DFT results

DFT-r2SCAN gives ScZr4S8 (R-3m) a small-sphere absorption in water over the 400–700 nm range of 12 μm²/μm³ and a small-sphere absorption in water over the 700–1350 nm range of 16 μm²/μm³.
DFT-r2SCAN predicts that monoclinic V11CrB8 (P2/m) has a small-sphere absorption in water over the 400–700 nm range of 11 μm²/μm³ and a small-sphere absorption in water over the 700–1350 nm range of 4.3 μm²/μm³.
DFT-r2SCAN predicts that tetragonal ZrNbPd14 (P4/mmm) has a small-sphere absorption in water over the 400–700 nm range of 11 μm²/μm³ and a small-sphere absorption in water over the 700–1350 nm range of 4.0 μm²/μm³.
DFT-r2SCAN gives orthorhombic LiNb2O5 (Cmcm) a small-sphere absorption in water over the 400–700 nm range of 4.6 μm²/μm³ and a small-sphere absorption in water over the 700–1350 nm range of 25 μm²/μm³.